Simulation summary

Formula	Symmetry	System	Method	Result
LaB$_2$C$_2$	P4/mbm	-	r²SCAN, for the best-conducting or the mean polarisation	energy of the lowest plasmon for the best-conducting or the mean polarisation 1.54 eV
Cu13Al2SnS16	I-42m	-	r2SCAN	net moment 0.00 μB/atom
Mo$_3$Ir	Pm$\bar{3}$n	(321) surface plane	PBEsol	work function 4.39 eV
Ti$_2$VC$_3$	Immm	-	r2SCAN	density 5.22 g/cm³; energy above competing phases 22 meV/atom; cohesive energy 6.98 eV/atom; states at Fermi level 0.34 per eV per atom
Cd$_2$ZnO$_3$	Imm2	-	Boltzmann equation in r²SCAN	share of the lattice thermal conductivity that is tunnelling between modes at 300 K by the Boltzmann equation in r2SCAN 2.00 %; ratio of the best direction's lattice thermal conductivity to the worst's at 300 K by the Boltzmann equation in r2SCAN 1.36; lattice thermal conductivity in its worst direction at 300 K by the Boltzmann equation in r2SCAN 9.08 W/(m K); mean width of the phonons, as a share of their frequency, at 300 K by the Boltzmann equation in r2SCAN 1.30 %; mean lattice thermal conductivity in r2SCAN at 300 K 10.5 W/(m K)
RbBiO$_2$	C2/c	(110) surface plane	r2SCAN	surface energy 0.26 J/m2
TiRhPt$_6$BeSi	I4mm	(116) surface plane	r2SCAN	surface energy 2.04 J/m2
YScSe$_3$	Pnma	temperature: 300	r2SCAN	lattice thermal conductivity in its best direction at 300 K by the Boltzmann equation in r2SCAN 1.93 W/(m K); mean lattice thermal conductivity with one isotope of each element at 300 K by the Boltzmann equation in r2SCAN 1.72 W/(m K); share of the heat-carrying phonons' scattering that is by four-phonon collisions at 300 K by the Boltzmann equation in r2SCAN 15.3 %; free path beyond which half of the heat is carried at 300 K by the Boltzmann equation in r2SCAN 8.6 nm; lattice thermal conductivity along a at 300 K by the Boltzmann equation in r2SCAN 1.93 W/(m K); lattice thermal conductivity along b at 300 K by the Boltzmann equation in r2SCAN 1.60 W/(m K)